Formula & Case & Functional & Remark & Result \\
\hline
CH4 adsorbed on hydroxylated α-Al2O3(0001), with 5.1 terminal OH and 5.1 bridging OH per nm² & coverage 0.73 per nm², intact & r2SCAN+rVV10 & not checked against measurements & adsorption energy, negative when adsorption is favourable -0.16 eV \\
atomic N adsorbed on amorphous Si2N2O with 1.7 NH2, 3.4 OH and 3.4 NH per nm² & adsorbate density 0.85 nm^-2 & ωB97M-V//r2SCAN+rVV10 & not checked against measurements; one small patch, and a learned potential made the glass; the surface is metastable, as it has a lower form; a bond of the surface opens & adsorption energy, negative when adsorption is favourable -2.67 eV; E_ads (vs. ½ N₂) 2.34 eV \\
HCl/Si-terminated NbSi₂(101̄2) with an F precoverage of 13.7 nm⁻² & simulation cell of 1.53 nm² in the surface plane & r2SCAN+rVV10//rev-vdW-DF2 & the same calculation in rev-vdW-DF2 missed its lab check on clean surfaces; the surface itself rearranges; may include a further rebuilding of the surface & surface binding energy of the adsorbate, Eb (negative if bound) -0.31 eV; adsorption energy penalty vs. the clean surface (positive = weaker binding) -0.08 eV \\
Co(acac)2 adsorbed on Co/Si-terminated CoSi(100) precovered with 6.4 Cl per nm² & 1.56 nm² cell, acac: acetylacetonate & RPBE//rev-vdW-DF2 & the same calculation in rev-vdW-DF2 missed its lab check on clean surfaces & surface binding energy of the adsorbate, Eb (negative if bound) 0.14 eV \\
adsorbed NO on rutile SnO₂(110) after fluorination to 4.7 terminal plus 4.7 bridging F per nm² & molecular adsorbate, areal density 0.78 nm⁻² & rev-vdW-DF2//r2SCAN+rVV10 & not checked against measurements; the gap nearly closes, so it's sensitive to the cell and method; depends on the slab's thickness & adsorption energy, negative when adsorption is favourable -0.94 eV \\
SiCl4 adsorbed on Si-terminated tetragonal WSi2(112) precovered with 14.5 F per nm² & 1.24 nm² cell & RPBE//rev-vdW-DF2 & the same calculation in rev-vdW-DF2 missed its lab check on clean surfaces; the surface itself rearranges; the layer rearranges into a lower form than its reference; the layer has a lower arrangement that the search missed; may include a further rebuilding of the surface & surface binding energy of the adsorbate, Eb (negative if bound) 0.18 eV; adsorption energy penalty vs. the clean surface (positive = weaker binding) -0.05 eV \\
HCOOH on a GaN(0001) slab with NH₂ on three out of four top Ga atoms and NH₃ on the others & molecular adsorbate, areal density 0.95 nm⁻² & r2SCAN+rVV10 & not checked against measurements; the slab has an unscreened polarization field; at best metastable, as a reacted form is lower in r2SCAN+rVV10 & adsorption energy, negative when adsorption is favourable -0.64 eV \\
trifluoroacetylacetone (enol) adsorbed on Si(111), with one H on each top Si atom & molecular adsorbate, areal density 0.87 nm⁻² & ωB97M-V//r2SCAN+rVV10 & not checked against measurements; at best metastable, as a reacted form is lower in r2SCAN+rVV10 & adsorption energy, negative when adsorption is favourable -0.44 eV \\
InMe3 adsorbed on hydroxylated tetragonal SrTiO3(001), SrO-ended, with 3.3 OH that bridge two Sr and 3.3 lattice OH per nm² & molecular adsorbate, areal density 0.83 nm⁻² & ωB97M-V//r2SCAN+rVV10 & not checked against measurements; the real surface's reconstruction is left out; the surface is metastable, as it has a lower form; a bond of the surface opens & adsorption energy, negative when adsorption is favourable -1.72 eV \\
N$_{2}$H$_{4}$ on the (100) surface of iridium & - & RPBE//rev-vdW-DF2 & the same calculation in rev-vdW-DF2 missed its lab check & surface binding energy of the adsorbate, Eb (negative if bound) -1.03 eV; formation energy ΔEf with respect to gaseous NH₃ and H₂ 0.98 eV \\
Si₃H₈ on CoSi₂(111), Si termination, precovered with 3.4 (EtCp) per nm² & simulation cell of 1.49 nm² in the surface plane & r2SCAN+rVV10//rev-vdW-DF2 & the same calculation in rev-vdW-DF2 missed its lab check on clean surfaces; the layer has a lower arrangement that the search missed & surface binding energy of the adsorbate, Eb (negative if bound) -0.44 eV \\
CHF3 adsorbed on θ-TaN(0001), with a full layer of NH in the places of the next N & coverage 1.12 per nm², intact & vdW-DF2 & not checked against measurements; an idealized termination & adsorption energy, negative when adsorption is favourable -0.23 eV \\
atomic N on bare m-ZrO₂ (001) & adsorbate density 0.93 nm^-2 & rev-vdW-DF2//r2SCAN+rVV10 & not checked against measurements; distant slab atoms move, so it may depend on the cell's size; the surface is metastable, as it has a lower form; a bond of the surface opens & adsorption energy, negative when adsorption is favourable -2.63 eV; E_ads (vs. ½ N₂) 2.53 eV \\
CHF₃/α-cristobalite SiO₂(101) with 4.9 F nm⁻² & molecular adsorbate, areal density 0.61 nm⁻² & r2SCAN+rVV10 & not checked against measurements & adsorption energy, negative when adsorption is favourable -0.28 eV \\
Zr(NEtMe)4 adsorbed on fluorinated bixbyite In2O3(111), with 3.4 bridging F per nm² & coverage 0.56 per nm², intact & ωB97M-V//r2SCAN+rVV10 & not checked against measurements; a bond of the surface opens & adsorption energy, negative when adsorption is favourable -2.97 eV \\
Ti(OiPr)4 adsorbed on Ge(100)-(2×1), with one Cl on each dimer atom & molecular adsorbate, areal density 0.39 nm⁻² & HSE06-D3//r2SCAN+rVV10 & not checked against measurements & adsorption energy, negative when adsorption is favourable -0.80 eV \\